compound & symmetry & system & theory & energy difference ΔE with respect to the Pm$\bar{3}$m phase [meV per atom] \\
\hline
orthorhombic SrSnO3 & Pnma & - & MACE-MPA-0 (machine-learned potential) & -45.27 \\
orthorhombic perovskite BTO & - & - & PW91 & -9.87 \\
cubic barium zirconate & - & P4mm before relaxation & PBEsol & 0.00 \\
PZO & #99 & - & PBEsol & -40.78 \\